rhombohedral PSYZn (space group R-3m, no. 166) by OFR2 (remark: doubtful: it includes the strain energy of another functional's geometry) → ΔEf -1.28 eV per atom
cubic LaOs4Y (space group F-43m, no. 216), Zr at the Y position, 1 in every 4 substituted by DFT (r2SCAN) → DOS near EF (about ±0.4 eV) 0.982 states/eV per atom
HfFePtAl (space group F-43m), (110) surface, 4.4 Å film by PBEsol+DMFT → computed energy band gap 0.00 eV
monoclinic Ag3Al3Co2 (space group Cm, no. 8), (010)-oriented surface, thickness t = 4.3 Å by PBEsol+DMFT → maximum PM-phase persistent d-shell moment 1.549 μ_B, largest equal-time local magnetic moment of any d shell 1.811 μ_B, QP mass enhancement 3.382
rhombohedral AuCoIn2Sb2 (space group R-3m, no. 166), (11-20)-oriented surface, thickness t = 4.4 Å by r2SCAN+rVV10 → surface energy σ 0.85 J/m²
PtNiZn3 (space group C2/c), (001) surface, 6.4 Å film by DFT (PBEsol) → computed energy band gap 0.00 eV
hexagonal SeTe2Zn3 (space group P63mc, no. 186), (10-10)-oriented surface, thickness t = 3.6 Å by HSE12 → ionization energy 6.07 eV
orthorhombic HfNiSc (space group Pnma, no. 62), (001)-oriented surface, thickness t = 11.4 Å by DFT (PBEsol) → surface energy σ 1.85 J/m²
orthorhombic Ba2O5RuSr (space group Immm, no. 71) by SevenNet-0 (machine-learned potential) → ΔEf -2.12 eV per atom
Ca3VN3 (space group Cmcm), (001) surface, 10.0 Å film by r2SCAN+D3(BJ) → surface energy σ 1.15 J/m²
monoclinic Ba2LaN2 (space group C2/m, no. 12) by vdW-DF-cx → DOS near EF (about ±0.4 eV) 0.307 states/eV per atom
hexagonal Ag2Pd3Y3 (space group P63/mcm, no. 193), (10-11)-oriented surface, thickness t = 11.0 Å by hybrid DFT (HSE06) (remark: doubtful: it includes the strain energy of another functional's geometry) → surface energy σ 1.20 J/m²
orthorhombic AuCa2N (space group Cmcm, no. 63), Bi at the Au position, 25% Bi doping by r2SCAN+D3(BJ) (remark: doubtful: the moment doesn't fit the electron count, so bands are partly filled on this k-mesh) → total spin magnetic moment of the cell 1.039 μ_B, largest atomic spin magnetic moment 0.145 μ_B
D019 InNi3, (10-10)-oriented surface, thickness t = 13.7 Å by BEEF-vdW → E_vac − EF 4.58 eV
hexagonal Ba3CrN3 (space group P63/m, no. 176), (0001)-oriented surface, thickness t = 5.4 Å by r2SCAN+rVV10 → ionization energy 2.07 eV
tetragonal Al5Ti4 (space group I4/mmm, no. 139), (110)-oriented surface, thickness t = 6.1 Å by DFT (r2SCAN) → E_vac − EF 4.43 eV
orthorhombic Cd2MgTe6Zn3 (space group Pmm2, no. 25), neutral Zn vacancy (site 2 of 3), 24 atoms per supercell by AK13 (remark: doubtful) → total spin magnetic moment of the cell 1.927 μ_B
orthorhombic lithium thiophosphate (Li3PS4) (space group Pmn21, no. 31), I at the S position (site 2 of 3), 1 in every 16 substituted by DFT (r2SCAN) → computed largest eigenvalue gap in the neighborhood of the Fermi level 1.238 eV, computed HOMO-LUMO gap 0.922 eV
Rb2Pt3S4 (space group Fmmm), neutral Pt vacancy (site 2 of 2), 36-atom cell, from the pure elements by MACE-MPA-0 (machine-learned potential) (remark: doubtful: it relaxed to a cell whose proportions differ from the given one's by over 8%) → energy of formation 1.14 eV
monoclinic HfO6Sr2Ti (space group C2/m, no. 12), Ta at the Ti position, 1 in every 4 substituted by MACE-MPA-0 (machine-learned potential) → energy of substitution 0.13 eV
monoclinic Ga4N3P (space group Pm, no. 6), C at the N position (site 3 of 3), 1 in every 12 substituted by DFT (r2SCAN) → energy of substitution 2.02 eV
trigonal F6Rb2Rh (space group P-3m1, no. 164), (11-20)-oriented surface, thickness t = 11.8 Å by DFT (PBEsol) → net magnetic moment μ 0.11 μ_B/atom
YAu6Al (space group C2/m), (010) surface, 4.3 Å film by hybrid DFT (HSE06) → computed energy band gap 0.00 eV
MoAl4 (space group P1), Cd substituting for Al (site 2 of 7), 1 in 24 by DFT (r2SCAN) → energy of substitution 1.60 eV
orthorhombic FeNb8 (space group Fmmm, no. 69) by MACE-MPA-0 (machine-learned potential) → min. optical phonon freq. at Γ (imag. as negative) 119.3 cm⁻¹
La2RhAs2 (space group P63/mmc), (11-20) surface, 4.2 Å film by r2SCAN+rVV10 → DOS near EF (about ±0.2 eV) 0.734 states/eV per atom
trigonal Br6GeRbSb (space group P312, no. 149), (11-20)-oriented surface, thickness t = 3.6 Å by PBEsol+D3(BJ) → electron affinity χ 3.59 eV
ZnMoO4 (space group P2/c), Br substituting for O (2-fold site), 1 in 16 by PBEsol+DMFT → maximum PM-phase persistent d-shell moment 0.880 μ_B, largest equal-time local magnetic moment of any d shell 1.666 μ_B
Hf5BN4 (space group I4/m), Se substituting for N, 1 in 12 by SevenNet-l3i5 (machine-learned potential) → energy of substitution 3.08 eV
RbS2Sc, slab cut parallel to the (11-20) plane, t ≈ 10 Å, outermost Rb atoms replaced with Na by HISS → computed energy band gap 3.02 eV
Cs2ZnSnTeSe3 (space group Cm) by DFT (r2SCAN) → ΔEf -0.94 eV per atom
ZrCu9In2 (space group R-3m), neutral In-on-Cu antisite (site 3 of 3), 36-atom cell, from the pure elements by WC (remark: doubtful: it includes the strain energy of another functional's geometry) → energy of formation 0.61 eV